Co(EtCp)2 adsorbed on Si-terminated CoSi2(111) precovered with 6.1 Co per nm², 1.49 nm² cell by rev-vdW-DF2 => shortest bond from adsorbate C to surface Co 2.16 Å, longest C-C bond length within the adsorbate 1.53 Å, C-H bond length within the adsorbate 1.14 Å, longest Co-C bond length within the adsorbate 2.12 Å